At the r2SCAN level, an In atom (with a share of the trapped electrons; neighbours O at 2.15, 2.17, 2.20 and 2.34 Å; nearest metal In at 2.85 Å; 2.62 Å from the defect) at interstitial H (charge -1; as a hydroxyl; nearest metals Ga at 2.4 Å, In at 2.6 Å, In at 2.6 Å, In at 2.6 Å and In at 2.9 Å) in amorphous phase of In-Ga-Zn-O with 2:2:1 cation stoichiometry (remark: a learned potential made the glass; it may ionize in a larger cell; metals trap two of the electrons, and in HSE06 such forms are almost never as stable as charge +1) shows an increase in s-electron count within the atomic sphere relative to the same atom without the defect of 0.12.